compound	space group	method	calculated smallest direct gap [eV]
Sc2YN3	Immm	HSE06	1.537